PBEsol run on BaRh₃Ge₂ (Imma, orthorhombic), Ga-for-Ge substitution, 1 in every 12 substituted finished: energy of substitution = 0.26 eV
PBEsol run on Zr5AlC2 (P-6m2), Zn substituting for Al, 1 in 4 finished: energy of substitution = 0.71 eV